Simulation summary

Within rev-vdW-DF2, SiH4 adsorbed on a (110) molybdenum surface already carrying 2.3 acetylacetonate groups per square nanometer (1.75 nm² cell, acac: acetylacetonate) (remark: an adsorbed state may be short-lived; it may split as it lands; the layer has a lower arrangement that the search missed) is found to have a shortest Si–Mo bond length between adsorbate and surface of 2.48 Å, a shortest H–Mo bond length between adsorbate and surface of 1.80 Å and a longest Si-H bond length in the adsorbate of 1.81 Å.
Within rev-vdW-DF2//r²SCAN+rVV10, adsorbed GeH4 on fluorinated bixbyite-phase In2O3(111) with a bridging F density of 3.4 nm⁻² (0.56 intact molecules per nm²) (remark: not checked against measurements; at best metastable, as a reacted form is lower in r2SCAN+rVV10) is found to have an E_slab+ads − E_slab − E_ads,free of -0.39 eV.